{"compound": "NbV₃Rh₄In₂", "space_group": "Amm2", "method": "r2SCAN", "energy of mixing ΔE_mix (reference states: V₂Rh₂In and Nb₂Rh₂In, both in space group I4/mmm) [meV atom⁻¹]": 19.32}